With r²SCAN, we obtain for the (111) HfIr3 surface in Pm-3m a ΔE_H* (r2SCAN) of -0.878 eV.
With r²SCAN, we obtain for the (10-10) surface of LiCd3 in P63/mmc a ΔE_H* (r2SCAN) of 0.19 eV, a ΔE_S* (r2SCAN) of -1.26 eV and a hydrogen adsorption energy minus sulfur adsorption energy with the r2SCAN meta-GGA functional of 1.44 eV.
Calculations on the (114) ordered Pd2Ge0.5Si0.5 surface in Pnma with r²SCAN yield a ΔE_H* (r2SCAN) of -0.46 eV, a ΔE_S* (r2SCAN) of -1.289 eV and a hydrogen adsorption energy minus sulfur adsorption energy with the r2SCAN meta-GGA functional of 0.83 eV.
With r²SCAN, we obtain for the (102) surface of UMoC2 in Pnma a ΔE_H* (r2SCAN) of -0.64 eV, an energy of adsorption of OH (r²SCAN meta-GGA) of -1.983 eV and a difference in adsorption energy (H minus OH) at the r2SCAN level of 1.34 eV.
With r²SCAN, we obtain for the (011) surface of ZrOsAl in Amm2 (slab: large) a ΔE_H* (r2SCAN) of -0.917 eV.
Calculations on the (110) surface of Co2CrGa in Fm-3m with r²SCAN yield a ΔE_H* (r2SCAN) of -1.03 eV, an energy of adsorption of CH3 (r²SCAN meta-GGA) of -0.09 eV and a difference in adsorption energy (H minus CH3) at the r2SCAN level of -0.94 eV.
With r²SCAN, we obtain for the (01-12) surface of Ti8C5 in R-3m a ΔE_H* (r2SCAN) of -1.269 eV.
Calculations on the (210) PtZnZr surface in Pnma (slab: large) with r²SCAN yield a ΔE_H* (r2SCAN) of -0.56 eV, a ΔE_O* (r2SCAN) of -1.82 eV and a hydrogen adsorption energy minus oxygen adsorption energy with the r2SCAN meta-GGA functional of 1.25 eV.
Calculations on the (123) Co5Ga6Mn surface in Immm with r²SCAN yield a ΔE_H* (r2SCAN) of -0.33 eV, a ΔE_S* (r2SCAN) of -1.55 eV and a hydrogen adsorption energy minus sulfur adsorption energy with the r2SCAN meta-GGA functional of 1.22 eV.